Computed values

GGA-PBEsol gives orthorhombic Mn₂Pd₃Fe₃ [Pmmm] (remark: not the ground state) a density of states within about 0.2 eV of the Fermi energy of 1.046 states/eV per atom, a spin polarization ratio near the Fermi energy of -56.49 %, a highest spin magnetic moment among all atomic sites of 3.444 μB, a MAE (positive for easy axis) of -0.034 meV atom⁻¹, a magnetocrystalline anisotropy energy per unit volume (positive values favor an easy axis) of -0.409 MJ/m³ and an orbital moment m_orb of the most strongly magnetic element of 0.005 μB.
r²SCAN gives tetragonal Mo₅NbTa₂ [I4/mmm] a density of states within about 0.2 eV of the Fermi energy of 0.510 states/eV per atom, a shear modulus (VRH average) of 102.0 GPa, a Hill-averaged Young's modulus of 268.8 GPa, a single-crystal elastic constant C11 of 370.3 GPa, a single-crystal elastic constant C12 of 216.0 GPa and a single-crystal elastic constant C13 of 150.7 GPa.